{"compound": "4H-SiC", "system": "Be_Si-B_C complex, 4H polytype, charge -2, spin 1/2, on the hexagonal site of Si and the quasi-cubic site of C, about Cs symmetry, nucleus: C with 3 Si at 1.84 Å and 1 Be at 1.85 Å, 3.13 Å from the atom with the most spin", "method": "r²SCAN on HSE06 geometries", "Voronoi spin population of the atom [electrons]": 0.028}